Calculated properties

We ran r²SCAN on CaCdIn6 (space group Fm-3m, No. 225) and found that its energy width of the hyperbolic regime is 0.00 eV, its chroma is 3, its color coordinate L* is 95, its CIE a* is -1, its CIE 1976 colour parameter b* is 3 and its lowest of the three principal plasma energies is 7.55 eV.
When alpha-lead(II) fluoride (space group Pnma, No. 62) is calculated with the static χ⁽²⁾, static, by perturbation theory, the static SHG coefficient d for parallel polarizations in the optimal direction is 0.00 pm/V and the d_powder(ω = 0) is 0.00 pm/V.
We ran HSE06 on Ca3In2N4 (space group Pnnm, No. 58) and found that its net magnetization is 0.00 Bohr magnetons per atom.
When NaLi(N3)2 (space group C2/m, No. 12) is calculated with r2SCAN+rVV10, the E_f is -0.18 eV atom⁻¹.
When PoCl4 (space group I41/amd) is calculated with r²SCAN, the atomic volume is 26.1 A^3/atom.
When CsAuSe4 (space group C2/m, No. 12) is calculated with r²SCAN, the ε_∞ is 9.45.
When ZnP4 (zinc tetraphosphide) (space group P2_1/c, No. 14) is calculated with HSE06, the calculated VBM–CBM gap is 0.57 eV.
We ran r²SCAN on schafarzikite-type MnSb2O4 and found that its net magnetization is 0.00 Bohr magnetons per atom.